compound  space group  case  theory  remark  result
Si0.5Ge0.5(100)-(2×1), with one H on each dimer atom, after adsorbing 2.4 HCl per nm²  -  1.23 nm² cell  r²SCAN+rVV10  a rebuilt layer, which a real surface needn't reach; one random arrangement of the alloy  ⟨q_Bader⟩, added H, CN_Ge = 1 -0.31 e; r(H-Ge), average bond length for added H atoms bonded to 1 Ge 1.535 angstrom
polar orthorhombic ZrO2 doped with 6.25% Y (cation-site basis) with both compensating (1.56%) and uncompensated (3.12%) vacancies on the O sites  -  zero external stress, random alloy modelled by one Zr30Y2O61 SQS  r²SCAN+rVV10  -  cell volume per cation 34.06 Å^3; average polar anion displacement relative to the fluorite structure 0.266 angstrom
bare (100) surface of TiN  -  ordered monolayer of the alkyne C10H18 (R-C≡CH → RCC* + ½ H2, R = octyl), grafting density 3.2 molecules/nm², 2 per simulation cell  rev-vdW-DF2  this kind of calculation missed its lab check  height of the monolayer's topmost atom above that of the uncoated surface, excluding hydrogen atoms 8.8 angstrom
H–Si(100)(2×1) with one Si–H bond per dimer atom  -  C atom (in C4H10Al; bonded to 3 H and C; one of 2 alike) of the adsorbed product of the step Si-H* + AlEt3 → Si-AlEt2* + C2H6, coverage = 0.85/nm2  HSE06 ΔSCF on r²SCAN+rVV10 geometries  its lab check passed, but had no case like this; the product may have lower forms  carbon 1s ionisation energy referred to the adsorbate-free surface's vacuum level after calibration against a single measured line 289.50 eV
process ClO3(g) + e⁻ → ClO2(g) + O⁺(g) + 2e⁻  -  -  B2GP-PLYP-D3(BJ)//ωB97X-D3(BJ)  not checked against measurements  minimum energy thermochemically required for the reaction at 0 K 15.05 eV
the aqueous reaction CH3C(O)OOH + SiHF(GeH3)2 → CH3COOH + SiHF(GeH3)(OGeH3)  -  undissociated molecules at 1 mol/L in pure water, no explicit solvent  PBE0-D3(BJ)/SMD//B3LYP-D4  checked against only a few measurements  Gibbs free energy change for the reaction at 25 °C -436.1 kJ/mol
gaseous SnMe3(OAc)  -  name: (acetato)trimethyltin  ωB97M-V//ωB97X-D3(BJ)  -  oxygen 2p content of the orbital vacated by vertical electron removal 64 %; carbon 2p content of the orbital vacated by vertical electron removal 26 %; r_rms of the orbital vacated on vertical ionisation 2.1 angstrom
α-cristobalite SiO2(101) with 4.9 NH2 per nm²  -  reaction N-H* + InMe3 → N-InMe2* + CH4 (first ligand exchange), 1.63 nm² cell  r²SCAN+rVV10  the surface is metastable, as it has a lower form  TS bond length of the new H-C bond 1.47 angstrom; TS bond length of the new In-N bond 2.29 angstrom; TS bond length of the scissile N-H bond 1.29 angstrom; TS bond length of the scissile In-C bond 2.49 angstrom; imaginary wavenumber of the transition state (lower limit) 1322 cm-1
the aqueous conversion of [Hg(CH3N5)(OH)(H2O)2]⁺ (distorted seesaw, singlet, ligand bound by 1 ring N, protonated at ring N) to [Hg(CH3N5)(OH)]⁺ (linear, singlet, ligand bound by 1 ring N, protonated at ring N)  -  balanced by liquid water; ligand, in any protonation state: 5-aminotetrazolate  r²SCAN-D4/SMD//B3LYP-D4 with no outer waters  not checked against measurements  standard Gibbs energy change at 25 °C -2.7 kJ/mol
rubidium–tin neutral-atom pair in isolation  -  lowest state found, impact parameter b = 0, vs. Ecm  scalar-relativistic PBE0  not checked against measurements  minimum approach distance at an energy of 1000 eV 0.687 angstrom; minimum approach distance at an energy of 3000 eV 0.4822 angstrom
amorphous form of InGaZnO4  -  O atom (bonded to 3 In and 1 Zn at 2.13 to 2.18 Å), defect-free quenched configuration #1  LAK on r²SCAN geometries  such values missed their lab check; a learned potential made the glass  ¹⁷O NMR quadrupolar coupling parameter C_Q 2.31 MHz
product complex of the gas-phase protolysis Ru(C2H5)Cp(CO)2 + N2H4 → Ru(NH2NH)(C2H5)(CO)2 + CpH  -  singlet spin state  PBE0-D3(BJ)//ωB97X-D3(BJ)  not checked against measurements  H − H(separated reactants) at 298 K 66.8 kJ/mol
gas-phase dissociation cod → C8H11 (SMILES [CH]1/C=C\CC/C=C\C1) + H  -  parent molecule: 1,5-cyclooctadiene  CCSD(T)//ωB97X-D3(BJ)  not checked against measurements  bond cleavage energy at 0 K 3.64 eV
aqueous complex formation ([Co(H2O)6]^2+ + C2O4^2- = [Co(C2O4)(H2O)4] + 2 H2O)  -  ligand, in any protonation state: oxalate  r²SCAN-D4/SMD//B3LYP-D4 with 12 explicit outer waters  the same calculation in ωB97M-V/SMD missed its lab check; the method's mean absolute error on like measurements is 1.9 log units  log K for binding at 25 °C 9.5
bare C54-TiSi2(001)  -  Mo atom (in ClMoO2; bonded to 2 O and Cl, and to 2 Si and Ti of the surface) of reacted MoO2Cl2 (split into ClMoO2 (on Si and Ti) and Cl (on Ti)), coverage 0.64 per nm²  r²SCAN ΔSCF on r²SCAN+rVV10 geometries  its lab check passed, but had no case like this; the thin slab distorts; the surface is metastable, as it has a lower form; its calibration, in a metal, may not carry over; other products may be lower; less sure for a transition metal in a compound  BE(Mo 3d5/2) relative to the Fermi edge with single-line experimental calibration 228.61 eV
gas-phase dissociative electron attachment e⁻ + PH2(NEt2) → PH(NEt2)⁻ + H  -  -  r²SCAN-D4//ωB97X-D3(BJ)  not checked against measurements  minimum energy thermochemically required for the reaction at 0 K 2.30 eV
scandium–titanium neutral-atom pair in isolation  -  most stable electronic state found, E = 0 for the dissociated atoms  scalar-relativistic r²SCAN  not checked against measurements; r2SCAN's free Ti atom has a configuration that isn't the lowest in CCSD(T)  energy relative to the separated atoms at R = 1.4 Å 9.859 eV; energy relative to the separated atoms at R = 1.5 Å 5.195 eV; energy relative to the separated atoms at R = 1.6 Å 2.348 eV; energy relative to the separated atoms at R = 1.8 Å -0.173 eV; energy relative to the separated atoms at R = 2 Å -1.053 eV
one Ni atom in Pt(111) (substitutional site, top surface layer)  -  -  rev-vdW-DF2  this method missed its lab check on pure metals  formation energy of substitutional Ni with respect to elemental solid Pt and ferromagnetic bulk Ni 0.29 eV
reaction SiH3F(a) → SiH3(a) + F(a) on PtSi(011), Si termination, b < a < c axis convention  -  -  rev-vdW-DF2  not checked against measurements  surface reaction energy ΔE, each adsorbate in its own cell -1.35 eV
organosilicate glass (SiCOH) in porous form (methyl:Si = 2:3, cell formula Si27C18O45H54)  -  one HF molecule, at the limiting aperture of a single model cell, centered 2.56 Å from the closest atom of the undeformed glass, with a nearest contact of 1.92 Å from diffusant H to network H  rev-vdW-DF2 on r²SCAN+rVV10 geometries  not checked against measurements; the glass is a bond-switching model; a lower path may be missing  gas permeation barrier, taken as the maximum insertion energy along the easiest path through the glass with respect to the free gas -0.17 eV; diffusion barrier (highest point on the lowest-barrier path through the glass, relative to the lowest-energy site) 0.36 eV
ScSi  Cmcm  randomly placed Si atoms on Sc sites, 6.2 per 100 lattice sites, or 12% of the Sc sites  LDA on PBEsol geometries  many defects may have changed form on relaxing  N(EF) 0.54 states/(eV atom)
layered hexagonal AlN doped with 25 cat% Sc, held flat  -  on a wurtzite-phase (0001) template at 0% epitaxial strain, single quasirandom Al36Sc12N48 supercell  DFT-LDA  not checked against measurements  total energy difference with respect to the wurtzite-phase film 236.5 meV per formula unit
ordered GeSe0.75S0.25  P-1  As_Se, ordered alloy, Wyckoff position 2i, coordinated by 3 Ge at an average distance of 2.57 Å  DD-RSH-CAM  this method missed its lab check  maximum stable charge state 0.00 e; lowest stable net charge -1 e
bare (110) face of tungsten  -  (cyclopentadienyl)tris(dimethylamido)hafnium adsorbed on a full inhibitor layer of 1-hexyne (bound by BuCCH → C6H9* + ½ H2; 5.4 per nm²), less one molecule per cell,, 1.48 nm² supercell  transition-state theory on optB88-vdW//r²SCAN+rVV10  not checked against measurements; with estimated vibrations  common logarithm of k_des in s⁻¹ for the molecularly adsorbed species leaving intact at 150 °C 10.7; common logarithm of k_des in s⁻¹ for the molecularly adsorbed species leaving intact at 250 °C 12.3
slab of Ge(110) whose top-layer atoms are each capped with one H  -  etch step (*Ge)(*GeH)2GeH + H2(g) → (*Ge)(*GeH)GeH2 + *GeH2 (H2 breaking the Ge-Ge chain bond), 1.36 nm² surface cell  r²SCAN+rVV10  -  length of the new Ge-H bond in the product (shorter of two) 1.53 Å; length of the new Ge-H bond in the product (longer of two) 1.53 Å
LuAu2In  Fm-3m  r2SCAN structure  r²SCAN + spin-orbit coupling + Boltzmann transport with a constant mean free path  not checked against measurements  transverse ordinary magnetoresistance Δρ/ρ0 (three-axis mean, B × mean free path = 100 T·nm) 1.2 %; transverse ordinary magnetoresistance Δρ/ρ0 (three-axis mean, B × mean free path = 1000 T·nm) 38 %; relative resistivity change from orbital motion in a longitudinal magnetic field, averaged over three axes at Bℓ = 100 T nm 0.69 %; relative resistivity change from orbital motion in a longitudinal magnetic field, averaged over three axes at Bℓ = 1000 T nm 18 %
cubic boron monoarsenide  -  P_B, q = +2  r2SCAN meta-GGA  -  distance between P and its 4 nearest As neighbours 2.29 angstrom; P–As bond-stretching force constant (4 nearest As neighbours) 8.7 eV/Å²
interstitial B at the (110) twin boundary in MnP-type NiSi  -  2.94 solute atoms per nm²  LAK + Landauer transport  the same calculation in r2SCAN missed its lab check on pure metals' clean boundaries; may not be converged  added area-specific resistance vs. the undoped boundary -0.090 fΩ m²; Sharvin-corrected specific resistance 1.09 fΩ m²; electron reflection coefficient R (mean) 39.6 %; Landauer conductance per unit area 0.3622 ×10¹⁵ S/m²
C  Fd-3m  Lomer edge dislocation, Burgers vector 1/2⟨110⟩, line along ⟨110⟩, glide plane (001), core structure: 5/7 ring, dipole array with cores 12 Å apart  r2SCAN meta-GGA  not checked against measurements; the crystal between the cell's cores is strongly sheared  dislocation energy per unit length, including core and elastic contributions 3.353 eV/Å; prelogarithmic energy factor 1.904 eV/Å; dislocation excess volume per unit length 2.5 Å³/Å
*H2O + *Cl → *HCl + *OH on the mixed Al/Co-terminated CoAl(110) surface  -  -  harmonic transition-state theory on optB88-vdW//rev-vdW-DF2  the same calculation in rev-vdW-DF2 missed its lab check on barriers  log10 of the site-normalized forward rate constant in s⁻¹ at unit coverages, 200 °C 3.3; log10 of the site-normalized forward rate constant in s⁻¹ at unit coverages, 300 °C 5.0; log10 of the site-normalized forward rate constant in s⁻¹ at unit coverages, 400 °C 6.1; 300 °C reverse rate constant per site at unit coverages, log10(k/s⁻¹) 10.8
Al3Ni2  P-3m1  C_i, energetically preferred site, C with 1 Ni and 4 Al neighbors, CH4 as the C source, H2 released  r2SCAN meta-GGA  not checked against measurements  solution energy E_sol excluding zero-point energy 4.25 eV; heat of solution with zero-point correction 3.68 eV
ordered Hf0.5Zr0.5O2  Pc  Cu_Hf, net spin moment: 3 μB for charge +2, 4 μB for charge +1, metastable defect configuration for charge +2  DD-r²SCAN  the same atoms are lower as another defect; may be a broken-symmetry spin state; one charge is never the lowest (negative U); the spin is unsure; the host itself traps this carrier about as well  transition level ε(+/2+) measured from the VBM 0.77 eV; transition level ε(+/2+) measured down from the CBM 5.56 eV